First-principles data

According to DFT (PBE), rhombohedral ordered MgSn0.5Si0.5O3 [R3, no. 146] (+1.2% uniaxial strain along [0001]) has a strain energy of 1.034 meV/atom and a uniaxial stress (tension positive) of 2.771 GPa.

At the CHGNet 0.3.0 (machine-learned potential) level, monoclinic CrPtO2 [C2/m, no. 12] (+2% biaxial strain in the (010) plane, other dimensions held) (remark: doubtful) shows a strain energy of 10.07 meV/atom and an average of the two in-plane principal stresses (tension taken as positive) of 7.054 GPa.

At the DFT (PBEsol) level, hexagonal-diamond germanium (+1% uniaxial strain along [11-20]) shows a strain energy of 0.868 meV/atom and a uniaxial stress (tension positive) of 1.176 GPa.

At the r²SCAN+rVV10 level, rhombohedral gallium(II) sulfide (GaS) [R-3m, no. 166] (-1.2% biaxial strain in the (0001) plane) shows a strain energy of 2.907 meV/atom and an average of the two in-plane principal stresses (tension taken as positive) of -1.842 GPa.